r²SCAN predicts that rhombohedral lanthanum neodymium oxide La<sub>13</sub>Nd<sub>6</sub>O<sub>28</sub> (space group No. 166) has a shear modulus of 45 GPa and a Young's modulus of 120 GPa.
HSE06 predicts that Se9S2 (space group C2) has a volume of 34 Å³/atom.
r²SCAN gives tetragonal potassium barium hafnium nitride KBa<sub>4</sub>Hf<sub>5</sub>N<sub>10</sub> (space group No. 85) (remark: the magnetic order is undecided) a net magnetic moment of 0.0 μB/atom.
r²SCAN predicts that tetragonal molybdenum iron phosphide MoFeP (space group No. 129) has a bulk modulus of 272 GPa.
r²SCAN predicts that orthorhombic Ti<sub>3</sub>Si<sub>3</sub>As<sub>2</sub>Te (space group No. 59) has a calculated band gap of 0.0 eV.
r²SCAN+rVV10 gives BiMg2O3(OH)3 (space group Cm) a net magnetic moment of 0.0 μB/atom.
HSE06 predicts that trigonal calcium copper tin sulfide CaCu<sub>2</sub>SnS<sub>4</sub> (space group No. 152) has a calculated least direct gap of 1.79 eV, a calculated band gap with spin-orbit coupling of 1.78 eV, a density of 3.95 g/cm³ and an energy above competing phases of 55 meV/atom.
r²SCAN predicts that the (201) facet of cubic iron nickel antimonide FeNiSb<sub>6</sub> (space group No. 201) (non-spin-polarized) has a surface energy of 0.9 J/m2.
r²SCAN gives tetragonal ScNb<sub>2</sub>Tc<sub>2</sub> intermetallic (space group No. 139) a shear modulus of 88 GPa and a Young's modulus of 225 GPa.
r²SCAN gives monoclinic potassium niobium vanadium oxide K<sub>6</sub>Nb<sub>5</sub>V<sub>5</sub>O<sub>28</sub> (space group No. 8) a bulk modulus of 44 GPa.
r²SCAN predicts that triclinic Cs<sub>8</sub>Hf<sub>2</sub>Zr<sub>2</sub>Ti<sub>11</sub>GeO<sub>35</sub>Te (space group No. 1) has a volume of 18 Å³/atom.
r²SCAN gives FeB-type ZrSi a shear modulus of 99 GPa and a Young's modulus of 244 GPa.
r²SCAN+U with independent particles and HSE06's gap, at 589 nm predicts that triclinic Li<sub>15</sub>CuNi<sub>4</sub>(PO<sub>4</sub>)<sub>8</sub> (space group No. 1) (gap: HSE06, wavelength: 589, thickness: 500) has a refractive index at 589 nm, if that lies below the direct gap of 1.62 and a birefringence at 589 nm, if that lies below the direct gap of 0.033.
r²SCAN+rVV10 gives the (021) surface of ε-Cu3Sn (space group Pmmn) a surface energy of 1.2 J/m2.
r²SCAN+rVV10 gives the (100) facet of triclinic K<sub>8</sub>Ag<sub>8</sub>Mg<sub>8</sub>HfSn<sub>7</sub>O<sub>32</sub> (space group No. 1) a surface energy of 1.0 J/m2.
r²SCAN+rVV10 gives DyAlO<sub>3</sub> perovskite an electrons' distance to the next band at their edge of 0.30 eV, a holes' least distance to the next band, among the states near their edge of 0.00 eV, a hole mass in the lightest direction of 1.75 mₑ, a hole mass in the heaviest direction of 4.06 mₑ, a distance from the holes' edge to the other spin's of 0.00 eV and a holes' distance to the next band at their edge of 0.01 eV.